Relaxed structures from a DFT study of Tl on Si's site at the 90° Shockley partial in Si (Fd-3m)

They can include metastable forms and reference structures, such as a clean host or a free molecule. Learned potentials proposed many of the starting structures, and made any amorphous part.

The defect in the dipole's cell (Si575Tl, net moment 1 μB), relaxed in r2SCAN:
576
Lattice="18.8602 -18.9094 0.0129 21.0645 18.9094 -0.0214 0 0 15.3992" pbc="T T T"
Si 19.649 -16.15 0.019
Si 21.835 -15.347 0.019
Si 15.072 -13.003 0.012
Si 21.74 -12.99 0.013
Si 17.293 -12.204 0.015
Si 23.924 -12.159 0.012
Si 10.544 -9.884 0.011
Si 17.263 -9.838 0.012
Si 23.9 -9.818 0.009
Si 19.489 -9.052 0.011
Si 19.52 -6.691 0.012
Si 26.128 -6.696 0.002
Si 8.26 -5.887 0.008
Si 15.068 -5.901 0.005
Si 21.748 -5.9 0.009
Si 28.34 -5.93 0.025
Si 34.832 -3.66 0
Si 28.384 -3.584 0.034
Si 15.167 -3.533 0.004
Si 21.853 -3.542 0.011
Si 3.683 -2.756 0.02
Si 17.441 -2.759 0.005
Si 24.087 -2.749 0.004
Si 17.736 -0.408 0.014
Si 1.089 0.396 0.032
Si 19.974 0.396 -0.004
Si 20.249 2.746 0.007
Si 26.94 2.71 0.011
Si 34.064 2.69 0.024
Si 7.341 2.791 0.001
Si 13.741 2.894 0.017
Si 22.495 3.544 0.008
Si 36.261 3.541 0.018
Si 15.949 3.604 0.007
Si 29.327 5.842 0.042
Si 16.013 5.94 0.011
Si 22.609 5.903 0.005
Si 31.596 6.615 -0.006
Si 18.224 6.707 0.004
Si 24.852 6.681 0.008
Si 24.888 9.048 0.004
Si 11.643 9.064 -0.008
Si 18.249 9.052 0.007
Si 13.85 9.823 0.026
Si 20.456 9.847 0
Si 27.124 9.831 0.013
Si 20.425 12.202 -0.001
Si 27.102 12.206 0
Si 16.033 12.92 -0.003
Si 22.633 12.994 -0.004
Si 22.541 15.353 -0.006
Si 18.122 16.125 -0.004
Si 3.353 -0.397 0.081
Si 7.632 0.428 0.071
Si 13.831 12.157 0.06
Si 30.603 -2.879 0.172
Si 29.186 3.47 0.185
Si 13.347 0.611 0.263
Si 31.167 -0.651 0.72
Si 11.134 0.616 1.255
Si 33.373 -0.628 1.688
Si 11.72 -3.427 1.805
Si 10.576 2.867 1.759
Si 18.545 -15.343 1.95
Si 18.426 -12.988 1.938
Si 25.025 -12.958 1.923
Si 13.894 -12.261 1.934
Si 20.632 -12.196 1.936
Si 13.891 -9.868 1.927
Si 20.599 -9.84 1.933
Si 27.187 -9.817 1.908
Si 16.131 -9.066 1.938
Si 29.405 -9.094 1.928
Si 9.428 -9.049 1.939
Si 22.807 -9.04 1.935
Si 29.402 -6.774 1.936
Si 16.166 -6.689 1.941
Si 22.836 -6.69 1.934
Si 9.436 -6.642 1.927
Si 18.413 -5.909 1.938
Si 25.051 -5.907 1.928
Si 11.687 -5.828 1.868
Si 25.141 -3.555 1.93
Si 4.836 -3.533 1.948
Si 18.517 -3.545 1.941
Si 33.765 -2.919 1.939
Si 20.768 -2.753 1.932
Si 14.056 -2.703 1.908
Si 21.04 -0.402 1.917
Si 27.612 -0.427 1.89
Si 23.307 0.391 1.871
Si 37.726 0.4 1.925
Si 23.576 2.743 1.938
Si 4.08 2.762 1.934
Si 16.959 2.754 1.937
Si 32.722 3.376 1.912
Si 19.184 3.544 1.934
Si 25.85 3.497 1.945
Si 6.23 3.609 1.905
Si 12.708 3.73 1.921
Si 32.718 5.791 1.915
Si 19.292 5.899 1.931
Si 25.972 5.874 1.927
Si 12.732 6.037 1.931
Si 14.947 6.738 1.935
Si 21.515 6.697 1.929
Si 8.342 6.769 1.863
Si 28.255 9.046 1.946
Si 14.953 9.065 1.948
Si 21.553 9.057 1.928
Si 17.155 9.839 1.933
Si 23.777 9.848 1.926
Si 17.125 12.179 1.936
Si 23.756 12.212 1.924
Si 19.314 12.984 1.926
Si 25.979 13.011 1.925
Si 19.222 15.333 1.922
Si 21.405 16.141 1.919
Si 21.093 18.5 1.931
Si 16.351 -16.149 1.952
Si 31.599 -6.023 2.027
Si 27.358 -2.784 1.962
Si 7.06 -2.707 1.956
Si 14.528 -0.375 2.01
Si 4.484 0.415 2.001
Si 16.745 0.399 1.962
Si 28.231 6.655 1.97
Si 31.587 -3.699 2.104
Si 6.795 -0.34 2.106
Si 30.357 2.654 2.053
Si 29.808 0.339 2.332
Si 11.233 -0.343 3.462
Si 34.267 0.333 3.693
Si 9.469 3.684 3.694
Si 26.09 -9.067 3.841
Si 12.774 -9.036 3.844
Si 12.792 -6.636 3.823
Si 10.66 -2.65 3.753
Si 24.293 -0.404 3.827
Si 36.577 -0.42 3.792
Si 1.111 0.406 3.85
Si 26.511 0.371 3.782
Si 33.983 2.7 3.816
Si 13.679 2.782 3.827
Si 36.211 3.527 3.831
Si 9.449 6.009 3.765
Si 31.604 6.627 3.849
Si 24.864 6.69 3.847
Si 24.904 9.065 3.848
Si 27.143 12.262 3.849
Si 22.621 12.987 3.847
Si 22.524 15.342 3.843
Si 18.115 16.142 3.843
Si 19.66 -16.145 3.874
Si 21.842 -15.34 3.873
Si 15.064 -13.015 3.855
Si 21.737 -12.99 3.862
Si 17.288 -12.215 3.86
Si 23.928 -12.192 3.858
Si 10.545 -9.877 3.859
Si 17.262 -9.85 3.858
Si 23.892 -9.849 3.856
Si 19.488 -9.061 3.858
Si 19.522 -6.701 3.857
Si 26.095 -6.74 3.852
Si 28.31 -6.038 3.857
Si 15.053 -5.873 3.863
Si 21.746 -5.905 3.857
Si 8.323 -5.806 3.862
Si 28.333 -3.73 3.867
Si 34.828 -3.623 3.891
Si 15.127 -3.495 3.87
Si 21.849 -3.55 3.853
Si 8.313 -3.39 3.853
Si 3.658 -2.763 3.864
Si 24.076 -2.758 3.851
Si 17.42 -2.745 3.868
Si 3.341 -0.404 3.871
Si 17.718 -0.396 3.924
Si 13.429 0.424 3.901
Si 19.989 0.394 3.876
Si 20.249 2.746 3.863
Si 26.971 2.701 3.878
Si 7.298 2.893 3.856
Si 22.491 3.543 3.858
Si 15.893 3.552 3.856
Si 29.348 5.82 3.911
Si 15.988 5.904 3.86
Si 22.618 5.906 3.851
Si 18.203 6.685 3.854
Si 11.641 6.774 3.853
Si 18.237 9.033 3.854
Si 11.638 9.093 3.861
Si 13.857 9.812 3.882
Si 20.443 9.837 3.852
Si 27.142 9.874 3.859
Si 13.845 12.134 3.918
Si 20.416 12.193 3.851
Si 16.025 12.946 3.869
Si 30.468 -2.87 4.032
Si 29.316 3.417 3.996
Si 7.706 0.603 4.122
Si 29.908 -0.618 4.54
Si 9.908 0.607 5.124
Si 27.692 -0.612 5.53
Si 10.444 2.852 5.628
Si 11.71 -3.437 5.738
Si 33.418 -0.433 5.723
Si 37.705 0.394 5.709
Si 8.357 6.751 5.715
Si 21.11 18.51 5.745
Si 16.301 -16.157 5.783
Si 18.51 -15.357 5.791
Si 18.414 -12.998 5.788
Si 25.025 -12.942 5.796
Si 13.939 -12.211 5.78
Si 20.623 -12.207 5.788
Si 20.588 -9.852 5.786
Si 13.914 -9.835 5.768
Si 27.195 -9.826 5.761
Si 9.428 -9.05 5.786
Si 22.796 -9.059 5.78
Si 29.4 -9.063 5.796
Si 16.15 -9.05 5.78
Si 16.181 -6.683 5.778
Si 22.818 -6.712 5.783
Si 29.399 -6.741 5.805
Si 9.434 -6.649 5.784
Si 31.604 -6.001 5.848
Si 18.425 -5.907 5.781
Si 25.029 -5.941 5.778
Si 11.681 -5.835 5.762
Si 25.091 -3.606 5.781
Si 4.82 -3.543 5.779
Si 18.532 -3.548 5.78
Si 27.3 -2.895 5.773
Si 20.782 -2.752 5.781
Si 33.708 -2.797 5.788
Si 7.032 -2.709 5.77
Si 14.017 -2.698 5.818
Si 21.062 -0.403 5.792
Si 4.325 0.409 5.822
Si 16.583 0.404 5.847
Si 23.301 0.403 5.775
Si 16.938 2.748 5.786
Si 4.091 2.773 5.782
Si 23.585 2.754 5.781
Si 19.166 3.538 5.778
Si 25.86 3.528 5.78
Si 32.858 3.503 5.779
Si 6.244 3.632 5.8
Si 12.655 3.584 5.755
Si 12.7 5.929 5.764
Si 19.287 5.895 5.778
Si 25.965 5.896 5.778
Si 32.782 5.877 5.77
Si 14.913 6.693 5.786
Si 21.512 6.692 5.773
Si 28.223 6.668 5.803
Si 14.937 9.032 5.802
Si 21.551 9.051 5.774
Si 28.253 9.055 5.783
Si 17.145 9.811 5.78
Si 23.774 9.84 5.771
Si 17.126 12.151 5.778
Si 23.75 12.204 5.768
Si 19.308 12.985 5.774
Si 25.968 13.006 5.767
Si 19.221 15.342 5.769
Si 21.408 16.147 5.769
Si 31.582 -3.677 5.904
Si 6.532 -0.374 5.883
Si 14.262 -0.336 5.947
Si 30.632 2.679 5.882
Si 31.232 0.372 6.183
Si 9.816 -0.374 7.309
Si 26.777 0.335 7.547
Si 10.411 -2.682 7.596
Si 24.453 -0.408 7.644
Si 34.522 0.369 7.609
Si 9.465 3.677 7.588
Si 9.441 6 7.642
Si 19.656 -16.149 7.71
Si 21.84 -15.346 7.714
Si 15.072 -12.999 7.711
Si 21.741 -12.989 7.712
Si 17.294 -12.203 7.714
Si 23.925 -12.158 7.712
Si 10.547 -9.868 7.713
Si 17.263 -9.838 7.711
Si 23.901 -9.817 7.709
Si 12.784 -9.056 7.695
Si 19.488 -9.052 7.711
Si 26.108 -9.035 7.687
Si 12.814 -6.67 7.673
Si 19.521 -6.691 7.712
Si 26.13 -6.695 7.702
Si 8.261 -5.884 7.708
Si 15.07 -5.898 7.705
Si 21.749 -5.901 7.709
Si 28.342 -5.928 7.725
Si 28.388 -3.582 7.735
Si 34.813 -3.638 7.687
Si 8.188 -3.511 7.698
Si 15.168 -3.532 7.704
Si 21.854 -3.542 7.71
Si 3.684 -2.754 7.72
Si 17.441 -2.758 7.705
Si 24.089 -2.751 7.703
Si 17.736 -0.409 7.713
Si 36.731 -0.413 7.665
Si 1.091 0.398 7.729
Si 19.973 0.395 7.696
Si 20.239 2.746 7.701
Si 27.012 2.698 7.664
Si 34.013 2.705 7.713
Si 7.343 2.791 7.702
Si 13.737 2.894 7.718
Si 29.328 3.432 7.717
Si 22.481 3.547 7.695
Si 36.228 3.545 7.702
Si 15.945 3.604 7.71
Si 29.354 5.834 7.712
Si 16.011 5.939 7.711
Si 22.606 5.905 7.7
Si 31.606 6.64 7.694
Si 11.644 6.742 7.684
Si 18.222 6.706 7.704
Si 24.849 6.687 7.698
Si 11.643 9.065 7.693
Si 18.249 9.051 7.706
Si 24.886 9.053 7.698
Si 13.849 9.824 7.727
Si 20.454 9.848 7.699
Si 27.118 9.849 7.699
Si 20.425 12.203 7.697
Si 27.099 12.218 7.693
Si 16.024 12.936 7.691
Si 22.632 12.996 7.695
Si 22.542 15.354 7.692
Si 18.109 16.132 7.691
Si 3.355 -0.396 7.781
Si 7.633 0.428 7.771
Si 13.83 12.156 7.76
Si 30.602 -2.848 7.863
Si 13.347 0.611 7.964
Si 31.141 -0.603 8.374
Si 11.134 0.616 8.956
Si 33.351 -0.613 9.369
Si 11.721 -3.426 9.505
Si 10.576 2.867 9.461
Si 16.358 -16.148 9.622
Si 18.55 -15.343 9.633
Si 18.427 -12.987 9.636
Si 25.025 -12.957 9.623
Si 13.897 -12.258 9.635
Si 20.634 -12.195 9.635
Si 13.893 -9.865 9.628
Si 20.6 -9.839 9.633
Si 27.188 -9.816 9.608
Si 16.132 -9.064 9.638
Si 29.405 -9.091 9.629
Si 9.429 -9.043 9.639
Si 22.808 -9.039 9.635
Si 29.402 -6.77 9.637
Si 16.167 -6.688 9.64
Si 22.837 -6.689 9.633
Si 9.436 -6.639 9.629
Si 18.414 -5.908 9.638
Si 25.052 -5.905 9.628
Si 11.687 -5.825 9.568
Si 25.143 -3.553 9.631
Si 4.836 -3.533 9.649
Si 18.518 -3.544 9.641
Si 33.756 -2.904 9.632
Si 20.769 -2.752 9.632
Si 14.057 -2.703 9.608
Si 21.044 -0.401 9.614
Si 27.62 -0.424 9.592
Si 23.314 0.391 9.565
Si 37.723 0.399 9.612
Si 23.583 2.745 9.602
Si 4.08 2.762 9.632
Si 16.96 2.754 9.638
Si 32.728 3.383 9.631
Si 19.185 3.544 9.633
Si 25.859 3.503 9.587
Si 6.23 3.61 9.605
Si 12.708 3.729 9.623
Si 32.72 5.797 9.616
Si 19.293 5.898 9.629
Si 25.972 5.88 9.609
Si 12.732 6.037 9.632
Si 14.947 6.737 9.636
Si 21.515 6.697 9.627
Si 28.225 6.676 9.626
Si 8.342 6.77 9.563
Si 14.954 9.065 9.647
Si 21.554 9.057 9.626
Si 28.253 9.059 9.617
Si 17.155 9.84 9.629
Si 23.778 9.848 9.624
Si 17.124 12.18 9.624
Si 23.756 12.212 9.623
Si 19.314 12.985 9.622
Si 25.979 13.011 9.625
Si 19.22 15.335 9.612
Si 21.404 16.141 9.615
Si 21.092 18.5 9.624
Si 31.597 -6.013 9.722
Si 27.36 -2.78 9.66
Si 7.06 -2.707 9.656
Si 14.528 -0.374 9.71
Si 4.484 0.415 9.7
Si 16.745 0.399 9.662
Si 30.359 2.662 9.693
Si 31.579 -3.687 9.793
Si 6.796 -0.34 9.806
Si 29.814 0.353 10.036
Si 11.233 -0.343 11.162
Si 34.276 0.319 11.382
Si 9.468 3.684 11.395
Si 26.093 -9.062 11.541
Si 12.773 -9.037 11.545
Si 12.792 -6.636 11.523
Si 10.659 -2.651 11.453
Si 24.299 -0.399 11.526
Si 36.584 -0.426 11.483
Si 1.109 0.404 11.546
Si 26.517 0.381 11.478
Si 26.916 2.726 11.535
Si 34.05 2.692 11.49
Si 13.681 2.782 11.528
Si 22.51 3.541 11.543
Si 29.186 3.514 11.511
Si 36.259 3.527 11.509
Si 22.621 5.905 11.546
Si 9.449 6.009 11.465
Si 31.596 6.618 11.547
Si 24.866 6.688 11.539
Si 24.906 9.063 11.543
Si 20.417 12.192 11.548
Si 27.145 12.254 11.546
Si 22.623 12.985 11.546
Si 22.524 15.341 11.541
Si 18.122 16.137 11.537
Si 19.656 -16.146 11.566
Si 21.84 -15.34 11.569
Si 15.068 -13.015 11.553
Si 21.737 -12.989 11.561
Si 17.291 -12.214 11.559
Si 23.929 -12.19 11.557
Si 10.545 -9.882 11.561
Si 17.264 -9.849 11.557
Si 23.893 -9.846 11.556
Si 19.49 -9.059 11.557
Si 19.523 -6.699 11.557
Si 26.098 -6.733 11.553
Si 28.314 -6.027 11.56
Si 15.053 -5.873 11.563
Si 21.747 -5.902 11.557
Si 8.323 -5.807 11.563
Si 28.337 -3.714 11.571
Si 34.837 -3.635 11.571
Si 15.127 -3.495 11.569
Si 21.851 -3.547 11.553
Si 8.312 -3.391 11.554
Si 3.659 -2.765 11.564
Si 24.077 -2.753 11.55
Si 17.421 -2.745 11.567
Si 3.34 -0.405 11.57
Si 17.721 -0.395 11.622
Si 13.429 0.424 11.601
Si 19.992 0.395 11.573
Si 20.262 2.747 11.555
Si 7.295 2.893 11.556
Si 15.897 3.552 11.558
Si 15.99 5.904 11.56
Si 29.314 5.874 11.565
Si 18.205 6.685 11.553
Si 11.641 6.774 11.553
Si 18.238 9.034 11.55
Si 11.638 9.095 11.56
Si 13.857 9.815 11.579
Si 20.445 9.836 11.552
Si 27.146 9.863 11.551
Si 13.845 12.139 11.612
Si 16.03 12.937 11.559
Si 30.478 -2.862 11.726
Si 7.705 0.603 11.823
Si 29.937 -0.594 12.258
Si 9.908 0.607 12.824
Si 27.709 -0.58 13.239
Si 10.444 2.852 13.328
Si 11.71 -3.439 13.438
Si 33.489 -0.499 13.422
Si 37.707 0.388 13.407
Si 8.357 6.751 13.414
Si 21.111 18.508 13.443
Si 16.311 -16.161 13.483
Si 18.518 -15.359 13.49
Si 18.414 -12.999 13.488
Si 25.024 -12.942 13.496
Si 13.939 -12.212 13.479
Si 20.624 -12.207 13.488
Si 20.589 -9.851 13.486
Si 13.916 -9.833 13.468
Si 27.195 -9.824 13.461
Si 9.426 -9.057 13.487
Si 22.798 -9.056 13.48
Si 29.401 -9.062 13.495
Si 16.151 -9.05 13.48
Si 9.433 -6.653 13.484
Si 16.181 -6.682 13.477
Si 22.82 -6.708 13.483
Si 29.401 -6.737 13.505
Si 31.607 -5.998 13.545
Si 18.426 -5.906 13.481
Si 25.032 -5.934 13.478
Si 11.68 -5.837 13.462
Si 4.82 -3.55 13.48
Si 25.097 -3.596 13.481
Si 18.532 -3.547 13.48
Si 27.306 -2.87 13.474
Si 20.782 -2.751 13.48
Si 33.747 -2.848 13.489
Si 7.03 -2.71 13.47
Si 14.017 -2.699 13.518
Si 21.063 -0.401 13.491
Si 4.322 0.408 13.521
Si 16.586 0.405 13.546
Si 23.301 0.405 13.473
Si 16.948 2.748 13.485
Tl 30.543 2.703 13.546
Si 4.084 2.773 13.482
Si 23.585 2.756 13.48
Si 19.181 3.537 13.476
Si 25.853 3.535 13.479
Si 33.039 3.487 13.458
Si 6.239 3.632 13.5
Si 12.656 3.584 13.454
Si 12.701 5.93 13.463
Si 19.291 5.896 13.477
Si 25.958 5.899 13.477
Si 32.782 5.854 13.467
Si 14.914 6.694 13.485
Si 21.518 6.688 13.473
Si 28.216 6.662 13.505
Si 14.937 9.034 13.5
Si 21.554 9.048 13.474
Si 28.251 9.047 13.485
Si 17.147 9.808 13.477
Si 23.779 9.835 13.471
Si 17.128 12.148 13.474
Si 23.751 12.199 13.468
Si 19.311 12.982 13.472
Si 25.972 12.995 13.469
Si 19.224 15.338 13.467
Si 21.411 16.145 13.467
Si 31.592 -3.672 13.6
Si 6.529 -0.375 13.582
Si 14.263 -0.336 13.647
Si 31.346 0.222 13.933
Si 9.815 -0.374 15.008
Si 10.409 -2.683 15.295
Si 24.445 -0.406 15.346
Si 26.762 0.346 15.255
Si 34.544 0.349 15.32
Si 9.464 3.677 15.286
Si 9.44 6 15.341
Si 12.78 -9.062 15.394
Si 26.107 -9.036 15.386
Si 12.812 -6.674 15.373
Si 8.187 -3.512 15.397
Si 36.75 -0.421 15.373
Si 11.644 6.741 15.383
